Calculated properties

formula & symmetry & method & total energy with respect to the C2221-ordered phase [meV/atom] \\
\hline
orthorhombic PbSi₂Ge₃ & C222 & r2SCAN & 19.24 \\
monoclinic AlAsO₄ (aluminium arsenate) & C2 & PBEsol & 164.2 \\
orthorhombic IrRuLaAsP & Imm2 & PET-MAD-S 1.6 (machine-learned potential) & -7.719 \\